Computed values

With PBEsol, we obtain for HgAg<sub>4</sub> in Immm a lowest Γ-point phonon frequency excluding acoustic modes (imaginary reported as negative) of 47.96 cm-1.
Calculations on Al<sub>2</sub>In<sub>3</sub>P<sub>2</sub>As<sub>3</sub> in Imm2 ([100]–[001] shear strain: +4.5%) with HSE06 yield a lowest Γ-point phonon frequency excluding acoustic modes (imaginary reported as negative) of 49.73 cm-1.